Simulation summary

formula & symmetry & system & theory & remark & isotropic ⁶⁹Ga hyperfine coupling a [MHz] & axial ⁶⁹Ga hyperfine coupling b (A∥ = a + 2b) [MHz] \\
\hline
wurtzite GaN & P63mc & Ge on Ga's site next to interstitial F, charge +1, spin 1/2, about C1 symmetry, nucleus: Ga with 4 N at 1.94 to 2.00 Å, 1.94 Å from the atom with the most spin & PBEsol on HSE06 geometries & this charge is never the stable one; the isotropic part lacks core polarization & -66.1 & -1.30 \\